Simulation summary

| formula | space group | case | method | lowest optical phonon at the zone centre (negative if imaginary) [cm⁻¹] |
|---|---|---|---|---|
| Ti6PdPt | Pm-3 | +2.25% biaxial strain in the (110) plane | HISS | 121.8 |